## amorphous-phase Nb₂O₅, reaction Nb-O + HBr → Nb-Br + H-O of one molecule with one Nb-O bond, prior to gas exposure, at one typical 2.01 Å bond between the Nb to be attacked (bound to 5 O) and the leaving O (bound to 2 Nb, bond angle 141°)
r2SCAN+rVV10 results
remark: a learned potential made the glass
Bader charge on Nb at the site of attack: 2.82 e
net Bader charge on the departing O: -1.14 e